Computed values

Crystal; Functional; Remark; Static ε_zz of the film (z along the normal)
Aea2 Si2CN4(100) on Fm-3m Ag(111); r²SCAN+rVV10; this method missed its lab check; 5.12
orthorhombic Si₂CN₄(100) on top of tetragonal TiAl(101); r²SCAN+rVV10; this method missed its lab check; 5.12
tetragonal Zr₃GeO₈(001) on top of cubic TaN(100); r²SCAN+rVV10; this method missed its lab check; 15.7
triclinic HfZrO₄(001) on top of body-centered cubic Ta(100); r²SCAN+rVV10; this method missed its lab check; 15.4
orthorhombic Si₂N₂O(100) on top of 1L-MoS₂; r²SCAN+rVV10; "carriers leaked into the film; this method missed its lab check"; 5.47
Ia-3 Lu2O3(110) on Pm-3m RuAl(110); r²SCAN+rVV10; this method missed its lab check; 12.4
B1 MgO(100) on top of graphene; r²SCAN+rVV10; this method missed its lab check; 9.84
triclinic HfZrO₄(001) on top of body-centered cubic W(100); r²SCAN+rVV10; this method missed its lab check; 15.4
orthorhombic SrHfO₃(010) on top of cubic Fe(100); r²SCAN+rVV10; this method missed its lab check; 28.4
zircon-type ZrSiO₄(100) on top of cubic TaC(100); r²SCAN+rVV10; this method missed its lab check; 12.4
hexagonal BeO(112̄0) on top of body-centered cubic W(100); r²SCAN+rVV10; this method missed its lab check; 6.69
tetragonal LaOCl(001) on top of hexagonal WN(101̄0); r²SCAN+rVV10; this method missed its lab check; 10.5
tetragonal LaOBr(001) on top of 3C-Ag(100); r²SCAN+rVV10; this method missed its lab check; 11.1
t-HfO₂(001) (distorted by relaxation) on top of orthorhombic NiSi(001); r²SCAN+rVV10; this method missed its lab check; 18.5
B1 MgO(100) on top of hexagonal WC(101̄0); r²SCAN+rVV10; this method missed its lab check; 9.80
Fm-3m SrF2(110) on Fm-3m Cu(110); r²SCAN+rVV10; this method missed its lab check; 6.40
trigonal Si₃N₄(101̄0) on top of cubic FeCo(110); r²SCAN+rVV10; this method missed its lab check; 7.84
Fd-3m La2Hf2O7(110) on Fm-3m Pt(110); r²SCAN+rVV10; this method missed its lab check; 25.1
monoclinic ScAl₃N₄(010) on top of face-centered cubic Pt(111); r²SCAN+rVV10; this method missed its lab check; 9.18
rhombohedral Ga₂O₃(0001) on top of hexagonal WC(112̄0); r²SCAN+rVV10; this method missed its lab check; 17.8
trigonal La₂O₃(0001) on top of cubic NiAl(111); r²SCAN+rVV10; this method missed its lab check; 25.1
hexagonal AlN(101̄0) on top of fcc Cu(100); r²SCAN+rVV10; this method missed its lab check; 7.89
rhombohedral YOF(0001) on top of tetragonal TiAl(001); r²SCAN+rVV10; this method missed its lab check; 11.3
Pnma YScO3(001) on P-6m2 WC(10-11); r²SCAN+rVV10; this method missed its lab check; 23.9
P4/nmm LaOF(001) on Fm-3m NbN(100); r²SCAN+rVV10; this method missed its lab check; 10.7
P4/nmm LaOCl(001) on I4/mmm WSi2(101); r²SCAN+rVV10; this method missed its lab check; 10.5
monoclinic HfZrO₄(102̄) on top of tetragonal TiAl(101); r²SCAN+rVV10; this method missed its lab check; 20.8
ferroelectric orthorhombic HfO₂(210) on top of tetragonal Mo₂N(101), which rearranged; r²SCAN+rVV10; this method missed its lab check; 19.6
orthorhombic CaZrO₃(010) on top of hexagonal WN(101̄2); r²SCAN+rVV10; "it rests on a soft mode; this method missed its lab check"; 47.0
hexagonal BeO(101̄0) on top of cubic Ir(100); r²SCAN+rVV10; this method missed its lab check; 6.70
trigonal La₂O₃(0001) on top of cubic Fe(111); r²SCAN+rVV10; this method missed its lab check; 24.9
Fm-3m MgO(100) on Im-3m Ta(100); r²SCAN+rVV10; this method missed its lab check; 9.81